Simulation summary

Crystal; Case; Functional; Remark; Result
N_O defect near the interface of SiO2 with the polar faces of Al0.25Ga0.75N; 1.3 Å on the a-SiO2 side of interface 1, Al0.25Ga0.75N(0001) metal face, at a site bonded to 1 Ga + 2 Si; TASK; "one site in one model; the same calculation in HSE06 missed its lab check"; thermodynamic charge transition level ε(0/-1) referenced to the Al0.25Ga0.75N valence band maximum 1.12 eV
Ga vacancy with added H near the interface of Si3N4 on the polar faces of Al0.25Ga0.75N; site in Al0.25Ga0.75N, distance to interface 1 = 3.2 Å, Al0.25Ga0.75N(0001) metal face next to Si3N4; HISS; "one site in one model; a metastable level in HSE06; the defect moves or rebonds away from this site; includes a wider rearrangement of the stack; a broken-symmetry spin state; the same calculation in HSE06 missed its lab check"; thermodynamic charge transition level ε(+2/+1) referenced to the Al0.25Ga0.75N valence band maximum 0.40 eV